| Formula | Symmetry | Theory | Formation energy [eV per atom] |
|---|---|---|---|
| CsCr2F6 | F222 | r²SCAN+U | -2.9 |
| TiPtGa | P6_3/mmc | r²SCAN | -0.9 |
| CdSnSeBr2 | Pnma | r²SCAN+rVV10 | -0.8 |
| Cs2AgSbCl6 double perovskite | Fm-3m | HSEsol | -1.4 |
| Rb2W3Mo3S6 | P-6 | r²SCAN+rVV10 | -0.8 |
| KCuMnS2 | Cmmm | PBE | -0.8 |
| YCI | C2/m | r²SCAN+D4 | -1.1 |
| AgF4 | Fdd2 | r²SCAN | -0.9 |
| (C4N2Cl4)(Cl2) | P-1 | r²SCAN+D4 | -0.1 |
| Mo3B2S9 | P-62m | r²SCAN+rVV10 | -0.8 |
| Ca2PI | R-3m | PBE | -1.4 |
| PbCuF4 | R-3 | PBE | -1.9 |
| BeCN2 | Pbcm | r²SCAN | -0.6 |
| Tl3HgBr5 | I4/mcm | r²SCAN+rVV10 | -0.8 |
| Hf5NiSb3 | P6_3/mcm | r²SCAN+rVV10 | -0.6 |
| Ba2MgCd3Bi4 | P-4m2 | PBE | -0.5 |
| AgTaO3 | R-3 | r²SCAN | -2.2 |
| LiWO2 | P-1 | r²SCAN | -2.0 |
| Cs4Ba3Mg10P10 | I4/mmm | LAK | -0.9 |
| Na2TlSbTe4 | I-42m | r²SCAN+rVV10 | -0.5 |
| NaMnFeO4 | Pc | r²SCAN+U | -1.9 |
| FeBe3 | Pmmn | PBEsol | -0.2 |
| ScCo4Pd | P-6m2 | r²SCAN | -0.1 |
| Mn4FeIr3N | P4/mmm | r²SCAN | -0.4 |
| La2CrVO6 | P21/c | r²SCAN+rVV10 | -3.3 |
| Rb2Mn6Se7 | C2/m | PBE | -0.7 |
| Dy3RuAl3Si2 | P-62m | PBE | -0.7 |
| Lu3UN4 | I4/mmm | r²SCAN | -1.9 |
| Hf8B2As2Te5 | R-3m | r²SCAN+rVV10 | -0.9 |
| B4H4S6 | P1 | r²SCAN+D4 | -0.3 |
| Ta2VO4 | Pnnm | r²SCAN | -2.5 |
| LiNiMnO4 | Imma | r²SCAN | -1.7 |